crystal	space group	system	functional	carbon-13 contact hyperfine coupling [MHz]	axial component b of the carbon-13 hyperfine tensor (A∥ = a + 2b) [MHz]	spin-up minus spin-down electron count in the atom's Voronoi cell [electrons]	s-projected spin magnetization within the atom's PAW sphere [electrons]	p-projected spin magnetization within the atom's PAW sphere [electrons]
4H-SiC	P63mc	B on Si's site next to B on Si's site, 4H polytype, charge -1, spin 1/2, on the hexagonal site of Si and the hexagonal site of Si, about C1 symmetry, nucleus: C with 1 B at 1.66 Å and 3 Si at 1.89 to 1.92 Å, 3.17 Å from the atom with the most spin	HSE06	9.07	3.05	0.026	0.002	0.015
C	Fd-3m	vacancy of C next to interstitial H, charge -1, spin 1, about C3v symmetry, nucleus: C with 4 C at 1.54 to 1.55 Å, 2.44 Å from the atom with the most spin, mean of 6 alike	HSE06	14.4	2.00	0.030	0.004	0.019